Simulation summary

We ran vdW-DF-C09 on Sr2LaFe3O9 in P-3m1 and found that its magnetic moment is 0.7 μB per atom. We ran HSE06 hybrid DFT on KAlSTe in I2<sub>1</sub>2<sub>1</sub>2<sub>1</sub>, No. 24 and found that its volume is 31 Å³ per atom. We ran DFT (PBEsol) on the (010) surface of Cu2HgSiSeTe3 in Cm (8.5 Å film) (remark: doubtful: the cells may differ in a second way, such as a distortion that only some of them made, so their differences needn't come from the stated change) and found that its surface energy is 0.5 J/m². We ran PET-MAD-S 1.6 (machine-learned potential) on a Sr-for-Y substitution (next to 12 Ni and 4 Y) in intermetallic Y<sub>3</sub>Ni<sub>8</sub>Ag in R3m, No. 160 (1 in every 9 substituted) and found that its substitution energy is 1.5 eV. When a Re-for-Sn substitution in rock salt SnSe (1 in every 16 substituted) is calculated with r2SCAN meta-GGA (remark: doubtful: the moment doesn't fit the electron count, so bands are partly filled on this k-mesh), the net spin moment of the cell is 1.716 μB and the largest spin moment on one atom is 1.384 μB. We ran DFT (PBEsol) on a Co-for-Cu substitution in stannite Cu<sub>2</sub>CdGeTe<sub>4</sub> (1 in every 8 substituted) and found that its net spin moment of the cell is 1.936 μB and its largest spin moment on one atom is 1.509 μB. We ran r2SCAN meta-GGA on Y<sub>3</sub>RhO<sub>7</sub> (yttrium rhodium oxide) in C222<sub>1</sub>, No. 20 and found that its density of states within about 0.4 eV of the Fermi level is 0.217 states/eV per atom, its spin polarisation near the Fermi level is -81.56 % and its largest spin moment on one atom is 1.150 μB. When the (100) facet of intermetallic Sc<sub>5</sub>Bi in Cmmm, No. 65 (4.5-Å-thick slab) is calculated with GAM, the work function is 3.2 eV. We ran HISS on a neutral Ir vacancy (next to 8 Ir and 4 Rh) in Ir3Rh in P4/mmm (32-atom cell) and found that its density of states within about 0.4 eV of the Fermi level is 0.675 states/eV per atom. When a neutral Ge self-interstitial in HfTiGe<sub>2</sub>O<sub>8</sub> in Cm, No. 8 (supercell size: 36 atoms, reference: pure elements) is calculated with DFT (PBEsol), the formation energy is 3.9 eV. When a Se-for-I substitution (site 1 of 2) in S<sub>4</sub>O<sub>15</sub>I<sub>2</sub> in P1, No. 1 (dopant: Se, 25%) is calculated with PBE0-1/3, the calculated gap between filled and empty levels is 3.628 eV and the net spin moment of the cell is 1 μB. We ran r2SCAN meta-GGA on the (010) facet of Th<sub>2</sub>Al<sub>2</sub>C<sub>3</sub> (thorium aluminum carbide) in Pnnm, No. 58 (11.5-Å-thick slab) and found that its work function is 2.9 eV. We ran MACE-MPA-0 (machine-learned potential) on Al<sub>6</sub>N<sub>4</sub>AsP in Cm, No. 8 and found that its bulk modulus is 143 GPa. When the (11-20) facet of ordered Hg<sub>0.25</sub>Zn<sub>0.75</sub>Se in P3m1, No. 156 (10.1-Å-thick slab) is calculated with HISS, the calculated band gap is 2.5 eV. When intermetallic Pt<sub>4</sub>Cu in I4/m, No. 87 is calculated with r2SCAN meta-GGA, the volume is 15 Å³ per atom. We ran OFR2 on a Li-for-Al substitution (site 1 of 2) in D022 TaAl<sub>3</sub> (1 in every 27 substituted) and found that its density of states within about 0.4 eV of the Fermi level is 0.243 states/eV per atom. When a Li-for-Co substitution in Co<sub>3</sub>Si (cobalt silicide) in P6<sub>3</sub>/mmc, No. 194 (1 in every 18 substituted) is calculated with DFT (PBEsol), the density of states within about 0.4 eV of the Fermi level is 1.325 states/eV per atom. We ran DFT-LDA on a Si-for-In substitution in Zr<sub>2</sub>InN MAX phase (1 in every 8 substituted) and found that its density of states within about 0.4 eV of the Fermi level is 0.401 states/eV per atom. We ran PET-OMat-S+D3(BJ) (machine-learned potential) on a Fe-for-Ga substitution (next to 1 As and 3 Sb) in ordered GaAs<sub>0.5</sub>Sb<sub>0.5</sub> in Pmn2<sub>1</sub>, No. 31 (1 in every 16 substituted) and found that its substitution energy is 1.6 eV. When the (101) facet of intermetallic CaIr<sub>2</sub>Zn<sub>4</sub> in I4/mmm, No. 139 (4.1-Å-thick slab) is calculated with DFT (PBEsol), the work function is 4.6 eV. We ran DFT (PBEsol) on Pt5PdCo2Ni4 in Imm2 and found that its volume is 13 Å³ per atom. We ran PBEsol+D3(BJ) on a neutral H self-interstitial in LiH<sub>2</sub>SeI in Pmma, No. 51 (supercell size: 40 atoms, reference: pure elements) (remark: doubtful: it includes the strain energy of another functional's geometry) and found that its formation energy is 1.2 eV. We ran DFT (PBEsol) on Sc<sub>3</sub>Cu<sub>3</sub>SiGe<sub>2</sub> in P-62m, No. 189 and found that its formation energy is -0.7 eV per atom. We ran rVV10 on Br substituting for Se (site 5 of 5) in Ta2Pt2Se5Te3 in P3m1 (1 in 20) and found that its density of states within about 0.4 eV of the Fermi level is 0.475 states/eV per atom.